When Sb substituting for Te in Mg2TeCl2 (R-3m) (7.69% Sb) is calculated with r²SCAN+D3(BJ), the lattice constant a is 3.895 Å, the lattice constant c is 27.34 Å, the mean distance from the doped site to its 6 nearest neighbours is 2.838 Å and the change in volume per atom is -0.256 %.
We ran r2SCAN on Hg incorporated on the In sublattice (HgIn) in InLa2Ge2 (#127) (1 in 6) and found that its lattice constant a is 7.736 Å, its lattice constant c is 4.429 Å, its mean distance from the doped site to its 4 nearest neighbours is 3.141 Å and its change in volume per atom is 0.069 %.
We ran r2SCAN on Zn incorporated on the Al sublattice (ZnAl) (next to 2 Ag and 10 Al) in Al7Ag (#225) (1 in 28) and found that its lattice constant a is 8.014 Å, its mean distance from the doped site to its 12 nearest neighbours is 2.825 Å and its change in volume per atom is -0.209 %.
We ran PBEsol on GaZn4 (#12) and found that its lattice constant a is 4.838 Å, its lattice constant b is 2.906 Å, its lattice constant c is 10.72 Å, its density is 7.400 g/cm³, its mean distance to the nearest neighbour is 2.626 Å and its mean distance from Ga to its 12 nearest neighbours is 2.789 Å.
When Cl incorporated on the Te sublattice (ClTe) (next to 6 Bi) in SnGeBi2Te5 (#160) (1 in 20) is calculated with r²SCAN+rVV10, the lattice constant a is 4.301 Å, the lattice constant c is 55.20 Å, the mean distance from the doped site to its 6 nearest neighbours is 3.228 Å and the change in volume per atom is -0.753 %.
When Mo2VNbB4 (#38) is calculated with r2SCAN, the lattice constant a is 6.148 Å, the lattice constant b is 3.167 Å and the lattice constant c is 8.431 Å.
When Ni substituting for Ge (site 2 of 2) in TaGe2 (P6222) (16.7% Ni) is calculated with r2SCAN, the lattice constant a is 4.905 Å, the lattice constant c is 6.802 Å, the mean distance from the doped site to its 10 nearest neighbours is 2.744 Å and the change in volume per atom is -2.430 %.
When P incorporated on the S sublattice (PS) (site 4 of 7) in Zn6CdS7 (#160) (1 in 21) is calculated with r2SCAN, the lattice constant a is 3.848 Å, the lattice constant c is 66.65 Å, the mean distance from the doped site to its 4 nearest neighbours is 2.314 Å and the change in volume per atom is 0.097 %.